First-principles data

the aqueous cleavage of the Zr-N bond of Zr(OH)3-NH2 (a cluster model of the oxidised surface of a nitride of Zr) by H3PO4 (3 further explicit waters, etchant at 1 mol/L, an alternative to the lowest path found, a path on which the metal first binds the new group) was studied in ωB97M-V/SMD//B3LYP-D4 (remark: this method missed its lab check; the metal has fewer neighbors than in many solids, so may react far more easily than its film; the metal may hold too few waters; ωB97M-V's barriers on metals are below measured ones), where its effective activation Gibbs energy at 25 °C (maximum rise above the lowest preceding minimum, reactants included) equals 58.4 kJ/mol.

atomic H on Rh(211) pre-covered by 1,1,1,5,5,5-hexafluoropentane-2,4-dionate at 2.2 per nm² (1.78 nm² cell, hfac: hexafluoroacetylacetonate) was studied in r2SCAN+rVV10//rev-vdW-DF2 (remark: the same calculation in rev-vdW-DF2 missed its lab check on clean surfaces; the layer rearranges into a lower form than its reference; the search may have missed a lower arrangement of the layer; the slab's lower magnetic state isn't used), where its formation energy referenced to gas-phase H2 equals -0.55 eV.

Within r2SCAN+rVV10, Hf0.5Zr0.5O2 in the polar orthorhombic (Pca2₁) phase with anion-site N (3.12%) and compensating vacancies on 1.56% of the O sites ((001) film, -2% biaxial strain, one Hf16Zr16O61N2 SQS) is found to have a ρ of 8.438 g/cm^3 and an effective frequency of the polar phonons of 330 1/cm.

Y_Zr-Ta_Zr in monoclinic zirconia (charge -1, spin 1/2, about C1 symmetry, nucleus: Zr with 7 O at 2.05 to 2.28 Å, 3.43 Å from the atom with the most spin) was studied in r2SCAN on HSE06 geometries (remark: hardly checked against measurements for such a metal; the isotropic part lacks core polarization; in a test radical the isotropic part was over 25% off the all-electron value), where its axial hyperfine parameter b of ⁹¹Zr (defined by A∥ = a + 2b) equals 0.54 MHz.

Within HSE06, Ni on Hf's site in HfSiO4 [I41/amd] (charge 0, spin 1, about C1 symmetry, nucleus: O with 1 Si at 1.63 Å, 1 Hf at 2.06 Å and 1 Ni at 2.14 Å, 2.14 Å from the atom with the most spin) is found to have a principal component of A(¹⁷O) with the smallest absolute value of -12.5 MHz, an intermediate-magnitude principal value of the ¹⁷O hyperfine tensor of -12.5 MHz, a ¹⁷O A-tensor eigenvalue of largest magnitude of -24.2 MHz and a core-polarization contribution to the ¹⁷O isotropic hyperfine coupling constant of 2.27 MHz.

The band of the rock of NH2 bonded to Si (the 2nd highest in wavenumber of 3 such; one mode per cell) at the reacting site after the step N-HfCl(NH2)2* + NH3 → N-Hf(NH2)3* + HCl (earlier: HfCl4 binds at N-H and loses Cl as HCl, then NH3 replaces the grafted group's Cl with NH2, releasing HCl (twice)) on (0001) surface of β-Si3N4 bearing 6.0 NH2 and 6.0 NH per square nanometer (cell area 1.5 nm²) was studied in r2SCAN+rVV10 (remark: the product may have lower forms), where its relative contribution of the named vibration to the band equals 64 %.

An ordered monolayer of the thiol C12H23F3S (R-SH → RS* + H*, R = 12,12,12-trifluorododecyl, H* on a surface anion) on pristine AlN(10-10) (2-molecule cell, 4.32 molecules/nm²) was studied in r2SCAN+rVV10 on rev-vdW-DF2 geometries (remark: not checked against measurements), where its reaction energy per molecule relative to the uncoated surface and gas-phase molecules (negative = favorable) equals -4.12 eV.

The reaction O-SnBr3* + H2O → O-SnBr2(OH)* + HBr (co-reactant's ligand exchange; following O-H* + SnBr4 → O-SnBr3* + HBr; the grafted Sn is bonded to one O and two OH of the surface) on hydroxylated β-Ga2O3 substrate, (010) face, OH site density 5.8 nm^-2 (terminal) and 5.8 nm^-2 (bridging) (1.37 nm² surface cell) was studied in r2SCAN+rVV10 (remark: this method missed its lab check on barriers; a higher saddle may lie on the way; a lower path may exist; the barrier may be largely the molecule's release from another site; the products lie above the transition state; the saddle covers only part of the step), where its ΔE‡ (from the adsorbed state) equals 1.23 eV, its apparent activation energy (TS relative to the separated reactants) equals 0.22 eV and its overall energy barrier including desorption (largest rise from any state to a later one) equals 1.73 eV.

Within binary-encounter-Bethe (BEB) theory on G0W0 levels//ωB97X-D3(BJ), gaseous InCp (name: (cyclopentadienyl)indium) (remark: this method missed its lab check) is found to have a peak electron-impact TICS of 17.0 Å².

H_i-W_Hf in HZO [Pc] (M_tot = 1 μ_B at q = +2, M_tot = 2 μ_B at q = +1, metastable state at q = +1) was studied in HISS (remark: the pair isn't bound at some charges; this method missed its lab check), where its (2+/+) thermodynamic transition level above the valence band edge equals 3.73 eV and its (2+/+) thermodynamic transition level below the conduction band edge equals 2.77 eV.

C_i in titanium diboride [P6/mmm] (in equilibrium with CH4 and H2 at 1 bar each, compound phases excluded) was studied in r2SCAN+rVV10 on rescaled r2SCAN geometries (remark: not checked against measurements), where its log10 of the carbon solubility (atoms per host atom) at 100 °C equals -90.8, its log10 of the carbon solubility (atoms per host atom) at 400 °C equals -47.8 and its log10 of the carbon solubility (atoms per host atom) at 800 °C equals -27.6.

An unsupported 1.13-nm-thick nanosheet with (10-11) faces, made of tantalum disilicide [P6222] (29-atomic-layer slab with two Si-terminated surfaces, each cleaved 0.67 Å above the underlying Si layer) was studied in RPBE on rescaled r2SCAN geometries, where its Fermi-level DOS per atom equals 0.479 states/(eV atom).

Within RPBE//r2SCAN+rVV10, the etch step (*Si)(*SiH)Si(OH)2 + HF(g) → (*SiH)SiF(OH)2 + *SiH (HF breaking the Si-Si back bond; once the site has reacted with 1 H2O) on H/Si(110) at a coverage of one H on every top-layer Si atom (1.25 nm² surface cell) (remark: r2SCAN+rVV10 missed its lab check on barriers) is found to have a barrier height ΔE‡ above the adsorbed pre-reaction complex of 1.51 eV, an E(TS) − E(separated reactants) of 1.23 eV and an activation energy of the reverse reaction of 3.23 eV.

Within r2SCAN, an unsupported 0.18-nm-thick nanosheet with (100) faces, made of trimolybdenum silicide [Pm-3n] (thickness 1 atomic layer(s), Mo/Si surfaces on both sides) (remark: partly reconstructed from the ideal cut; magnetic here, unlike the bulk, perhaps spuriously; functionals differ widely on its moments) is found to have an electronic DOS per atom at the Fermi energy (smearing applied, Fermi energy in the bandgap) of 0.0296 states/(eV atom).

an In vacancy near the interface of Al2O3 on cation-terminated In0.5Ga0.5As(001) (0.3 Å into the In0.5Ga0.5As from interface 2, the lower cation-terminated (001) face of In0.5Ga0.5As against Al2O3, at a site bonded to 2 As + 3 O) was studied in HSE06 (remark: one site in one model; one charge is only metastable; includes a wider rearrangement of the stack; not converged with the cell's size; this method missed its lab check; includes rebonding), where its 1D configuration coordinate offset ΔQ, charge states -1/-3 equals 16.8 amu^½ Å.

Within r2SCAN, hydrogen interstitial (H_i) in amorphous In-W oxide with In:W = 5:1 (q = +1, H attached to an O that binds In at 2.22 Å, 2.27 Å and 2.30 Å, with the second-nearest O 1.97 Å from H) (remark: a learned potential made the glass; this method's wavenumbers just missed their lab check) is found to have a calculated harmonic O-H stretch frequency of 3525 1/cm, an O–H distance of 0.978 Å and a net Bader charge of H of 0.62 e.

The O recoil in hafnium oxide (monoclinic (baddeleyite), β = 99° with a < b < c, 4-coordinated by Hf, N = 192, T = 0 K, recoil roughly 3° off a bond, away from that neighbour, 43° from the direction to a bonded neighbour, 129° from the c axis, 0.9 Å miss distance from the O atom 3.7 Å ahead) was studied in r2SCAN molecular dynamics (remark: this method missed its lab check in oxides), where its displacement threshold Td for residual damage of any type equals 34.2 eV and its threshold displacement energy for Frenkel pair formation (not necessarily involving the struck atom) equals 34.2 eV.

Within ωB97M-V//ωB97X-D3(BJ), the gas-phase dissociation HNMe2⁺ → NMe2⁺ (rearranged) + H (parent molecule: dimethylamine) (remark: not checked against measurements) is found to have a dissociation energy at 0 K of 1.49 eV.

Within ωB97M(2) with measured sublimation enthalpies and rev-vdW-DF2's formation energy of the solid, the reaction Ni(iPr-amd)2(g) + 3/4 [AlH(CH3)2]2(g) → NiAl(s) + 1/2 Al(CH3)3(g) + 2 CH3CH(CH3)NC(CH3)NC(CH3)CH3(g) + H2(g) + 3/2 CH4(g) (iPr-amd: N,N'-diisopropylacetamidinate) (remark: the same calculation in ωB97M-V missed its lab check) is found to have a heat of reaction at 298 K (ΔH) of -0.79 eV.

an extra Pd atom in amorphous W64B20N16 (relaxed from the largest voids, mean over sites) was studied in r2SCAN (remark: a learned potential made the glass), where its QTAIM charge of Pd at the saddle point of the hop with the smallest migration barrier equals -0.46 e, its volume assigned to palladium by Bader partitioning at the transition state of the lowest-activation-energy hop equals 15.6 Å³, its magnetic moment of Pd at the saddle point of the lowest-barrier hop equals 0 μ_B and its nearest-neighbour distance of Pd at the saddle point of the lowest-barrier hop equals 2.11 Å.

Interstitial Pt in wurtzite GaN [P63mc] (charge +3, spin 1/2, about C1 symmetry, nucleus: Ga with 4 N at 1.89 to 1.99 Å and 1 Ga at 2.73 Å, 3.94 Å from the atom with the most spin) was studied in r2SCAN on HSE06 geometries (remark: this charge is never the stable one), where its ∫(ρ↑ − ρ↓) dV over the atom's Voronoi cell equals 0.013 electrons.

Within HSE06, monoclinic Hf0.25Zr0.75O2 (P21/c) alloyed with Si at 6.25% of the metal sites (zero pressure, one Zr23Hf7Si2O64 SQS) is found to have a one third of the trace of the static dielectric tensor at fixed strain of 18.0, a smallest principal component of the clamped static dielectric tensor of 15.6, an intermediate principal static dielectric constant (strain-clamped) of 18.3 and a highest principal static relative permittivity at constant strain of 20.2.

gaseous TiH2Cl (name: chlorodihydridotitanium) was studied in binary-encounter-Bethe (BEB) theory on G0W0 levels//ωB97X-D3(BJ) (remark: not checked against measurements), where its peak electron-impact TICS equals 8.25 Å² and its energy of the electron-impact ionisation cross-section maximum equals 69 eV.

Within r2SCAN, a Ga atom (neighbours O at 1.88, 1.88, 1.94, 1.96 and 2.10 Å; nearest metal Zn at 2.73 Å; 2.7 Å from the defect) at interstitial H (charge +1; as a hydroxyl; nearest metals Zn at 2.3 Å, Zn at 2.5 Å, Ga at 2.7 Å, Ga at 3.0 Å and In at 3.0 Å) in amorphous InGaZnO4 (cooled at 270 K/ps) (remark: such values missed their lab check; a learned potential made the glass) is found to have a C_Q (e²qQ/h) of ⁷¹Ga of -6.5 MHz and an electric-field-gradient (EFG) asymmetry η of 0.23.

Within ωB97X-D3(BJ), the transition state for the gas-phase addition reaction WO2Cl2 + HCOOH → WO(HCOO)(OH)Cl2 (step 1 of 2 on the singlet surface) is found to have a H-O bond length (bond that breaks during the reaction) of 1.86 Å, a Mayer bond order (MBO) of the H–O bond cleaved during the reaction of 0.06, a W–O distance (bond formed in the reaction) of 2.00 Å, a Mayer bond index of the W-O bond that the reaction creates of 0.80, a H–O distance (bond formed in the reaction) of 0.98 Å and a Mayer bond index of the H-O bond that the reaction creates of 0.88.

Within LAK on r2SCAN geometries, an O atom (bonded to 2 In and 1 Ga; 3.39 Å from the defect) at interstitial H (charge -1; as a hydroxyl; nearest metals Ga at 2.4 Å, In at 2.6 Å, Ga at 2.8 Å, In at 3.0 Å and In at 3.1 Å) in amorphous In-Ga oxide (In:Ga = 2:1) (remark: such values missed their lab check; a learned potential made the glass; metals trap two of the electrons, and in HSE06 such forms are almost never as stable as charge +1) is found to have a ¹⁷O quadrupolar coupling constant C_Q of 5.39 MHz.

an N vacancy with added O near the interface of Si2N2O on Si(001) (0.2 Å into the Si from interface 1) was studied in TASK (remark: one site in one model; shallow levels aren't counted), where its equilibrium trap charge state with EF at Ev of Si equals 1 e and its most stable charge state for a Fermi level at the Si conduction-band edge equals 0.00 e.

Vacancy-mediated migration of Pd in niobium disilicide [P6222] (substitutional on the Si site, paired with V_Si) was studied in RPBE on r2SCAN geometries (remark: not checked against measurements; activation energies built on it missed their lab check), where its diffusion barrier along [001] equals 0.90 eV, its upper limit on the migration energy for diffusion in all three dimensions equals 1.20 eV and its E_saddle,max (solute hops) − E_min (solute–vacancy pair) equals 0.90 eV.

Within RPBE//rev-vdW-DF2, the reaction MoCp(CO)2(NO)* → MoCp(CO)2* + NO* on Mo(321) precovered with 10.8 H per nm² (surface cell area 1.67 nm²) (remark: a lower path, on which other bonds change too, may exist) is found to have a transition-state energy referenced to the vapor-phase reactant of -0.55 eV.

Within r2SCAN, an O vacancy near the interface of amorphous HfO2 on amorphous InGaZnO4 (2.0 Å into the amorphous InGaZnO4 from interface 2) (remark: one site in one model; shallow levels aren't counted; a nearby site is lower; a lower state of another sort isn't counted; a lower structure may be missing) is found to have a most stable charge state over the full EF range of the a-InGaZnO4 bandgap of 2 e.

Within PBEsol ΔSCF on r2SCAN+rVV10 geometries, a surface Co atom (bonded to 9 Co, and to Si of the adsorbate; level with the adsorbate-free surface's top heavy atom) beside the adsorbed product of the step SiCl4 → SiCl3* + Cl* on bare Co(0001) surface (areal coverage of 1.19 per square nanometer) (remark: its lab check passed, but had no case like this; the product may have lower forms; about the mean of a spin-split line) is found to have a Co 2p3/2 chemical shift referenced to the substrate's own Co 2p3/2 line of 0.01 eV.

gaseous AsH2(OSiMe3) (name: (trimethylsiloxy)arsine) was studied in G0W0@ωB97X-D3(BJ)//ωB97X-D3(BJ), where its binding energy of occupied level 1, counted from the highest, with levels of like energy grouped equals 9.9 eV, its binding energy of occupied level 2, counted from the highest, with levels of like energy grouped equals 10.5 eV, its binding energy of occupied level 3, counted from the highest, with levels of like energy grouped equals 10.7 eV, its binding energy of occupied level 4, counted from the highest, with levels of like energy grouped equals 11.8 eV, its binding energy of occupied level 5, counted from the highest, with levels of like energy grouped equals 12.7 eV and its binding energy of occupied level 6, counted from the highest, with levels of like energy grouped equals 13.5 eV.